Simulation summary

[DFT (PBE)] tin monophosphide (space group P6₃/mmc), started as wurtzite: average Fermi velocity = 6.293 10⁵ m/s